Computed values

a-SiO2 (4.1 OH/nm²), reaction O-H* + Ru(C6H6)(chd) → O-Ru(C6H6)(chd·H)* (Ru(C6H6)(chd) = (benzene)(1,3-cyclohexadiene)ruthenium) at a full inhibitor layer of (dimethylamino)trimethylsilane (bound by SiMe3(NMe2) + H* → SiC3H9* + C2H7N; 2.8 per nm²), slab cell with a surface area of 1.45 nm² / optB88-vdW//r2SCAN+rVV10 (remark: not checked against measurements; a spectator ligand has slipped on or left its metal; one patch of a glass that a learned potential made; the slab has a lower form) / transition-state energy (relative to the separated reactants) 2.61 eV / activation barrier (from the adsorbed state) 3.47 eV / shift of the transition-state energy by the inhibitor (inhibited less uninhibited surface, each at its best site) 3.14 eV / reaction energy (from the separated reactants to the adsorbed products) 2.12 eV
amorphous Si3N4 with 4.3 NH2 and 4.3 NH per nm², reaction [C4H10O3Si]H* + RuO4 → [C4H10O3Si]ORuO2(OH)* at a full inhibitor layer of butyltrihydroxysilane (bound by Si(nBu)(OH)3 + NH2* → SiC4H11O3* + NH3; 3.4 per nm²), 1.16 nm² cell / rev-vdW-DF2//r2SCAN+rVV10 (remark: not checked against measurements; its edge-sharing tetrahedra may be unusually reactive; one patch of a glass that a learned potential made; the slab has a lower form) / transition-state energy (relative to the separated reactants) 0.52 eV / activation barrier (from the adsorbed state) 0.84 eV / reaction energy (from the separated reactants to the adsorbed products) -0.97 eV